DFT results

compound  symmetry  functional  density of states within about 0.2 eV of the Fermi energy [states/eV per atom]  Drude ħω_p (rms average over x, y and z) [eV]  mean ρ0 × λ over crystal directions [10⁻¹⁶ Ω m²]
AgCd  Pm-3m  WC  0.250  9.240  8.869